Calculated properties

Calculations on monticellite (CaMgSiO4) in Pnma, no. 62 with diffusion Monte Carlo on cohesion (with LDA's fixed nodes) yield a cohesive energy by diffusion Monte Carlo of 6.04 eV per atom.
With r²SCAN+rVV10, we obtain for LiClO4·3H2O in P63mc, no. 186 a magnetic moment of 0.00 μB/atom.
Calculations on Pb2TeO5 in C2/c, no. 15 with r²SCAN+rVV10 yield a density of 8.87 g/cm³, an energy above competing phases of -33 meV/atom and a cohesive energy of 4.17 eV/atom. When it is measured, the density is 8.806 g/cm³ (ottoite, calculated from X-ray cell).
With r2SCAN, we obtain for a Ti5TaOs4(10-11) slab in R-3m, no. 166 a work function of 4.01 eV.
With r2SCAN, we obtain for NbNi12Sb3 in Pmm2 a formation energy of -0.12 eV/atom.
With r2SCAN, we obtain for HfTi2N in Cmmm, no. 65 a formation energy of -1.12 eV/atom.
With r2SCAN, we obtain for Ti3WC4 in I4/mmm, no. 139 a bulk modulus of 301 GPa.
With diffusion Monte Carlo on cohesion (with LDA's fixed nodes, against r²SCAN), we obtain for Ca2ZrSi4O12 in P21/m, no. 11 a correction by diffusion Monte Carlo to the cohesive energy of 0.04 eV per atom.
With AFQMC on the volume (against r²SCAN), we obtain for ZrSnO4 in P2/c a correction by AFQMC to the volume of -1.8 %.
With PBEsol+DMFT at 600 K, paramagnetic, we obtain for Fe9O10 in P-1, no. 2 a largest instantaneous local moment along one axis by DMFT of 4.79 μB and a paramagnet's largest lasting local moment along one axis by DMFT of 4.77 μB.
Calculations on CdBeO2 in I-42d with G0W0@r²SCAN, before the exciton yield a calculated band gap by G0W0, before the exciton of 3.38 eV.
With r2SCAN, we obtain for Mn2Fe3Ga3 in Pmmm, no. 47 a formation energy of -0.13 eV/atom.
With r2SCAN, we obtain for ordered Ba1.5Sr0.5MgSi2O7 in Cm, no. 8 a density of 4.12 g/cm³, an energy above competing phases of 1 meV/atom and a cohesive energy of 6.13 eV/atom.
With r2SCAN, we obtain for Cr3Si-type V3Ge a density of 7.05 g/cm³, an energy above competing phases of -71 meV/atom, a cohesive energy of 4.86 eV/atom and a states at Fermi level of 1.31 per eV per atom.
Calculations on RbLa(SeO3)2 in C2/c with r²SCAN+rVV10 yield a volume of 17.2 Å³/atom.
Calculations on Ag2CdSiTe3Se in P1, no. 1 with HSE06 yield a calculated band gap of 1.54 eV.
Calculations on ThZn3 in P63/mmc with r2SCAN yield a shear modulus of 27.8 GPa and a Young's modulus of 75.7 GPa.
Calculations on CaNi4O6 in Cmcm, no. 63 with r2SCAN yield a density of 5.76 g/cm³, an energy above competing phases of 44 meV/atom, a cohesive energy of 4.92 eV/atom and a states at Fermi level of 0.27 per eV per atom.
With r2SCAN, we obtain for Th4Ge3Se in I4/mmm a volume of 27.9 Å³/atom.
With r2SCAN, we obtain for NiPt2 in Pnma, no. 62 a magnetic moment of 0.54 μB/atom.
Calculations on LiLa(CN2)2 in P21/m with r2SCAN yield a magnetic moment of 0.00 μB/atom.
With r²SCAN+rVV10, we obtain for Li2ZnSiTe4 in I-4, no. 82 a bulk modulus of 32 GPa.
With r2SCAN, we obtain for Ca(SH)2 in P-3m1 a shear modulus of 9 GPa and a Young's modulus of 24 GPa.
Calculations on an AgSnF6(010) slab in P-1, no. 2 with r2SCAN yield an ionization potential of 9.37 eV.